With optB88-vdW, we obtain for PbO (space group Fm-3m, No. 225) a formation enthalpy of -1.18 eV atom⁻¹. As measured, PbO (litharge (red), P4/nmm) has a formation enthalpy of -219 kJ/mol, or -1.135 eV/atom (298.15 K).
Calculations on VGe2Sb (space group P3m1, No. 156) (at 6 GPa) with optB88-vdW yield an electronic density of states near the Fermi level (within about 0.4 eV) of 0.672 states/eV per atom.
Calculations on SnGe3Si8 (space group P3m1) (+2% uniaxial strain along [0001], other dimensions held) with GFN1-xTB (tight binding) yield a strain-induced change in total energy of 4.028 meV per atom and a uniaxial stress (tension positive) of 2.714 GPa.
Calculations on GeSi5 (space group P3m1, No. 156) with HSE06 hybrid DFT yield a calculated band gap E_g of 1.16 eV.
With PBE+D4, we obtain for S (space group P3_121, No. 152) a calculated band gap E_g of 1.56 eV. Experimentally, S (Fddd) has a band gap of 2.65 eV (298 K).
With SevenNet-0 (machine-learned potential), we obtain for Pr2VCrO6 (space group P4/mmm, No. 123) (remark: without LO-TO splitting) a highest optical phonon frequency at Γ of 654 cm⁻¹.
Calculations on WMoO6 (space group Imma, No. 74) (+0.5% uniaxial strain along [010]) with GGA-PBEsol yield a volume per atom of 14.0 Å³/atom.
Calculations on zincblende InP (space group F-43m, No. 216) with GGA-PBE yield a K_0 of 59 GPa. Measurements on it find a bulk modulus of 72.5 GPa.
Calculations on EuZn2CSe (space group P3m1, No. 156) with MACE-MPA-0 (machine-learned potential) (remark: without LO-TO splitting) yield a highest optical phonon frequency at Γ of 437 cm⁻¹.
With GGA-PBEsol, we obtain for Mg2Zn5O7 (space group R3m, No. 160) (-0.5% biaxial strain in the (10-10) plane) a volume per atom of 11.8 Å³/atom.
With PBE0, we obtain for Ba2SnTiO6 (space group Fm-3m) (+1% biaxial strain in the (001) plane) a calculated band gap E_g of 4.84 eV.
With r2SCANh, we obtain for AlIn3O6 (space group R3) a calculated lowest direct band-gap energy E_dir of 3.553 eV.